Simulation summary

Q: What does ωB97M-V/SMD//B3LYP-D4 give for the aqueous reaction SiF₃-NHSiF₃ + HF + H₃O⁺ (Si–N cleavage, silicon nitride cluster model) (3 more waters included explicitly, 1 mol dm⁻³ etchant with its components already associated, proceeds associatively) (remark: this method missed its lab check; a structure keeps a stray imaginary mode)?
A: The Gibbs energy of the product complex relative to the separated reactants (25 °C) is -38.3 kJ/mol.

Task: estimate the DLPNO-CCSD(T)/CBS//B3LYP-D4 plus ωB97M-V/SMD solvation result for OH⁻-mediated scission of the Si–Sb bond in SiF₃–SbH₂ in water (Si:Sb cluster model) (1 M etchant, 3 more waters treated explicitly, associative channel) (remark: this method missed its lab check).
Answer: Gibbs energy of the product complex relative to the separated reactants (25 °C) -145.7 kJ/mol

Q: What does ωB97M-V/C-PCM//B3LYP-D4 give for Si–C bond cleavage of Si(OH)₂F–CH₂SiH₃, a SiC/SiCO cluster model, by two HF in aqueous solution (3 more waters included explicitly, 1 mol dm⁻³ etchant with its components already associated, proceeds associatively) (remark: this method missed its lab check)?
A: The Gibbs energy of the product complex relative to the separated reactants (25 °C) is -67.1 kJ/mol.

Q: What does ωB97M-V/SMD//B3LYP-D4 give for the cleavage of the Ge–O bond by HCl in water for the Ge(OH)-OGeOH cluster model of GeO (3 more waters included explicitly, 1 mol dm⁻³ etchant with its components already associated, proceeds associatively) (remark: this method missed its lab check)?
A: The Gibbs energy of the product complex relative to the separated reactants (25 °C) is -32.8 kJ/mol.

Q: What does LC-ωPBE-D3(BJ)/SMD//B3LYP-D4 give for Ge-N bond breaking by aqueous HCl etchant on surface-oxidized Ge nitride (surface cluster model GeF₃-NH₂) (3 more waters included explicitly, 1 mol dm⁻³ etchant with its components already associated, proceeds associatively) (remark: this method missed its lab check)?
A: The Gibbs energy of the product complex relative to the separated reactants (25 °C) is -84.4 kJ/mol.